vdW-DF-cx run on La4SOSe4 (space group #38) finished: hole mass (harmonic mean over directions) = 0.600 m_e
MACE-MPA-0 (machine-learned potential) run on Y3NiTe (space group #11) finished: formation energy = -0.73 eV per atom
DFT (PBEsol) run on RuNi2Cu (space group #187), neutral Ni vacancy, 36-atom cell, from the pure elements finished: formation energy = 1.78 eV
optB88-vdW run on Ta4Nb (space group I4/m), neutral Ta vacancy, 25-atom cell finished: density of states within about 0.4 eV of the Fermi level = 1.327 states/eV per atom
HSE06 hybrid DFT run on Ca4LaSe5, (001)-oriented slab, about 15 Å thick ({100} on the underlying cubic axes), with Mg for the outermost Ca finished: computed band gap = 0.00 eV
DFT (PBEsol) run on Fe5NiB6 (space group Amm2), neutral Fe vacancy (site 2 of 3), 36-atom cell finished: mean outward shift of the defect site's first shell of neighbours = -0.031 Å, largest shift of a host atom = 0.070 Å
r2SCAN meta-GGA run on TaNb3O8F4 (space group Pmm2) finished: formation energy = -3.15 eV per atom
HSE06 hybrid DFT run on Mo3RuCo2Si3 (11-20) (space group #156), 5.9 Å film finished: computed band gap = 0.00 eV